With r²SCAN+rVV10, we obtain for the (11-22) surface of HfTaFe4 in P-3m1 a surface energy σ of 3.01 J m-2. With r²SCAN+rVV10, we obtain for Sr5Nb4O15 in P-3c1 a crystallographic density D$_{x}$ of 5.51 g/cc, an energy above the convex hull of competing phases of -28 meV atom⁻¹ and a cohesion energy of 6.59 eV/atom. In experiments on Sr5Nb4O15 (phase not stated), the density is 5.49 g/cm³ (from XRD lattice parameters). Calculations on Fe$_{2}$TiAl in Fm$\bar{3}$m with r²SCAN yield a formation enthalpy of -0.26 eV/atom. Calculations on Zn$_{3}$MnS$_{4}$ in I$\bar{4}$2m with r²SCAN+rVV10 (remark: without LO-TO splitting) yield a highest Γ-point phonon frequency of 339 cm^-1.